Computed values

r²SCAN+rVV10 run on amorphous Si–Te (45 at.% Si and 55 at.% Te) (remark: a learned potential made the glass; this method failed its lab check; its conductivities tend to be low) finished: Allen-Feldman thermal conductivity at 300 K = 0.131 W/(m K), thermal diffusivity at 300 K = 0.116 mm²/s